A neutral Au vacancy (site 1 of 3) in InAu4Sr2Si3 [P-4m2] (30-atom simulation cell) was studied in r2SCAN, where its density of states within about 0.4 eV of the Fermi energy equals 0.382 states/eV per atom.

Within HSE12s, a (010)-oriented surface of Ti5MgN6 [C2/m] (8.9 Å thick layer) is found to have a density of states within about 0.2 eV of the Fermi energy of 0.283 states/eV per atom.

A neutral Ac vacancy in AcOCl [P4/nmm] (24-atom supercell, referenced to the pure elements) was studied in HSE06 (remark: doubtful: it includes the strain energy of another functional's geometry), where its formation enthalpy equals 14.3 eV.

Within HSE06, Ca2Nb4Ir3Pt [Amm2] is found to have a density of states within about 0.4 eV of the Fermi energy of 0.441 states/eV per atom.

The (110) surface of Y3Co2Ni [P4/mmm] (9.4 Å film) was studied in PBEsol, where its density of states within about 0.2 eV of the Fermi energy equals 0.906 states/eV per atom, its electron spin polarization in an energy window around E_F equals -13.68 % and its highest spin magnetic moment among all atomic sites equals 0.289 μB.

Within SOGGA, In3Sr2 [Fdd2] (remark: doubtful: it includes the strain energy of another functional's geometry) is found to have a heat of formation of -0.4 eV atom⁻¹.

A (110)-oriented surface of GaZn2Ti3 [P4/mmm] (4.0 Å thick layer) was studied in SevenNet-l3i5 (machine-learned potential), where its surface formation energy equals 1.3 J/m2.

Within GW (G0W0 from r2SCAN), the (010) surface of NaHgSe [C2/m] (8.0 Å film) is found to have a calculated minimum vertical band gap of 3.725 eV.